Pt substituting for Lu in fergusonite LuNbO4 [C2/c] (1 in 4) was studied in PBEsol, where its total magnetization of the cell equals 1 Bohr magnetons and its maximum local spin moment equals 0.485 Bohr magnetons.

Ag2CdSnS2Se2 [P1, no. 1] was studied in WC (remark: doubtful: it includes the strain energy of another functional's geometry), where its E_f equals -0.26 eV per atom.

K2NiBr5 [I4mm, no. 107] was studied in PBEsol, where its maximum local spin moment equals 0.651 Bohr magnetons.

A neutral copper-on-aluminum antisite (Cu_Al) (next to 6 Al, 3 Cu and 3 Ni) in NiCuAl3 [P3m1, no. 156] (30 atoms per supercell, pure elements as reference) was studied in r2SCAN, where its formation energy E_f equals 0.72 eV.

Lead on the iridium site (Pb_Ir) in A15 Mo3Ir (1 out of 8) was studied in r²SCAN+rVV10, where its density of states within about 0.4 eV of the Fermi energy equals 0.979 states/eV per atom.

Within r2SCAN, MgBePb2P4 [I-4, no. 82] is found to have a second-order elastic constant C44 of 44.14 GPa, a νH of 0.270, a polycrystalline longitudinal sound velocity of 4.599 km s⁻¹, an isotropic aggregate VS of 2.582 km s⁻¹ and a Debye temperature from elastic constants of 298.6 K.

Within LDA, the (100) VNi3 surface [Pmmn, no. 59] (8.1 Å thin film) is found to have a density of states within about 0.2 eV of the Fermi energy of 0.922 states/eV per atom.

the (001) PdCu2 surface [I4/mmm, no. 139] (8.9 Å thin film) was studied in PBEsol, where its work function equals 4.55 eV.